First-principles data

- PbFCl-type EuOCl (P4/nmm): r2SCAN meta-GGA 400–700 nm absorption cross section per volume of a sphere in water in the small-particle limit 4.6 μm²/μm³, 700–1350 nm absorption cross section per volume of a sphere in water in the small-particle limit 3.4 μm²/μm³
- Y5PdSe4 (C2/m, No. 12): r2SCAN meta-GGA mean atomic volume 24.2 Å3/atom
- Y2SbTe (P4/mmm): r2SCAN+rVV10 calculated electronic band gap 0.00 eV
- NiPd2Zn (I4/mmm, No. 139): r2SCAN meta-GGA magnetic moment at the Ni site 0.91 μ_B, magnetic moment at the Pd site 0.12 μ_B
- C16H12BF4FeNO2 (P-1): r2SCAN+rVV10 valence-band separation E_v1 − E_v2 0.11 eV
- Zr2PtP (P21/m, No. 11): r2SCAN meta-GGA d_NN(Pt–P) 2.53 Å, d_NN(Zr–P) 2.69 Å, d_NN(Zr–Pt) 2.73 Å
- ZrAu3Zn6 (P21/m, No. 11): r2SCAN meta-GGA Zr 4d partial density of states at the Fermi level per eV per Zr atom 1.25, Au 5d partial density of states at the Fermi level per eV per Au atom 0.064, Zn 3d partial density of states at the Fermi level per eV per Zn atom 0.007
- Li3PbF7 (Cm): r2SCAN meta-GGA effective electron mass at 7° to the ab-plane normal 0.90 m0, electron effective mass along the b axis 1.1 m0, effective electron mass at 7° to the a direction 1.2 m0
- Na2CaNpBr8 (P2/m): r2SCAN+U calculated electronic band gap 1.52 eV
- BaTiS3 (Cc, No. 9): r2SCAN meta-GGA d_NN(Ti–S) 2.24 Å, d_NN(Ba–S) 3.24 Å
- C14H8N2O6U (P-1, No. 2): r2SCAN+rVV10 m_h* (DOS) 12 m0, N_V (300 K) 1e+21 cm^-3, valence-band separation E_v1 − E_v2 0.42 eV
- K2Li2IrO4 (C2/m, No. 12): r2SCAN meta-GGA electron effective mass along the b axis 0.80 m0, effective electron mass at 4° to the a direction 2.2 m0, effective electron mass at 4° to the ab-plane normal 29 m0
- BaRuO4Cl (P-1, No. 2): r2SCAN shifted to the HSE06 gap n (λ = 589 nm, E at 49° to b) 1.62, refractive index at 589 nm for light polarized almost perpendicular to the bc plane 1.87, n (λ = 589 nm, E at 37° to c) 2.01
- TaW8 (I4/mmm, No. 139): r2SCAN meta-GGA 5d orbital population per Ta atom (occupied states) 4.0, occupied Ta 5d band center relative to the Fermi level -2.75 eV, 5d orbital population per W atom (occupied states) 4.9, occupied W 5d band center relative to the Fermi level -3.03 eV
- CaZnPBr (R-3m, No. 166): r2SCAN+rVV10 shifted to the HSE06 gap refractive index at 589 nm (E ⊥ c) 2.69, refractive index n in the crystallographic c direction at λ = 589 nm 2.54
- NdY2In3Se6 (C2/m, No. 12): r2SCAN+rVV10 shifted to the HSE06 gap n_∞ 2.91, electronic dielectric constant 8.47, RI at 589 nm 3.41, birefringence in the long-wavelength limit 0.165, Δn at 589 nm 0.410, photon energy hν at the 1 per micron onset of direct absorption 2.11 eV
- LaTiNbIr2 (I-4m2, No. 119): r2SCAN meta-GGA elastic constant C11 238 GPa, elastic constant C12 114 GPa, elastic constant C13 116 GPa, elastic constant C33 202 GPa, elastic constant C44 34.0 GPa, elastic constant C66 64.5 GPa
- CdPt(PO4)2 (C2/m, No. 12): r2SCAN meta-GGA average Bader volume of Cd 14.7 Å^3, average Bader volume of Pt 12.0 Å^3, average Bader volume of P 2.9 Å^3, average Bader volume of O 13.7 Å^3
- La3Mn2Sb3O14 (R-3m, No. 166): HSE06 hybrid DFT calculated minimum direct band gap 2.45 eV, calculated band gap with SOC 2.45 eV
- C11H15BO3 (P-1, No. 2): r2SCAN+rVV10 d_NN(H–O) 0.98 Å, d_NN(C–H) 1.09 Å, d_NN(B–O) 1.36 Å, closest C–C contact distance 1.39 Å, d_NN(C–O) 1.42 Å
- ordered YIn0.5Al0.5 (P4/mmm, No. 123): r2SCAN meta-GGA shear modulus 29.4 GPa, elastic modulus (E) 76.4 GPa, Poisson ratio 0.30, crystal density 5.32 g/cm^3, K 63.7 GPa, universal anisotropy index A^U 4.6
- RaFeTeO6 (P312, No. 149): r2SCAN+U mean atomic volume 15.5 Å3/atom
- Na2PaU2Se6 (C2/m, No. 12): r2SCAN+rVV10 m_h* along b 4.6 m0, hole mass along the a-axis 4.7 m0, hole effective mass m_h* normal to the (001) plane 37 m0
- CaIr2Ga2 (I4/mmm): r2SCAN meta-GGA color coordinate L* 82, CIELAB a* 0.00, CIELAB b* 3, C* 3
- CeCoPH (P4/nmm, No. 129): r2SCAN meta-GGA ρλ product along the least favorable axis 33.0 ×10⁻¹⁶ Ω m², spin polarization of the current 95 %
- C10H13BiI2O2 (C2/c, No. 15): r2SCAN+rVV10 electric field gradient V_zz at Bi -137 ×10²¹ V/m², EFG asymmetry (Bi) 0.75, magnitude of C_Q(Bi) 1398 MHz, highest NQR transition frequency for Bi 222 MHz, electric field gradient V_zz at O -18.2 ×10²¹ V/m², EFG asymmetry (O) 0.69
- C18H14N4S3 (C2/c): r2SCAN+rVV10 c-axis hole mass m_h,c 0.98 m0, m_h* along b 32 m0, hole effective mass perpendicular to the bc plane 35 m0
- K3LaGe2O7 (P63/mmc, No. 194): r2SCAN meta-GGA m* of holes parallel to the (001) plane 2.2 m0
- Mg2In5 (C2/c, No. 15): r2SCAN meta-GGA mean atomic volume 24.5 Å3/atom
- ScGaO3 (C2/c, No. 15): r2SCAN meta-GGA elastic constant C44 91.7 GPa, elastic constant C55 70.5 GPa, elastic constant C66 61.4 GPa, elastic constant C15 1.4 GPa, elastic constant C25 15.7 GPa, elastic constant C35 -4.7 GPa
- SrAcVO4 (I4mm, No. 107): r2SCAN+U shifted to the HSE06 gap calculated absorption onset energy minus bandgap 1.65 eV, photon energy hν at the 10 per micron onset of direct absorption 4.61 eV, α_direct at λ = 589 nm 0.00 per μm, photovoltaic efficiency limit of a 0.5 μm film from direct optical transitions 1.4 %
- cubic perovskite RbHgF3: r2SCAN meta-GGA electron density-of-states effective mass 0.37 m0, conduction-band effective DOS at 300 K 5.6e+18 cm^-3, hole effective mass m_h* 0.88 m0, m_h* (DOS) 6.1 m0, N_V (300 K) 3.8e+20 cm^-3, valence-band separation E_v1 − E_v2 0.00 eV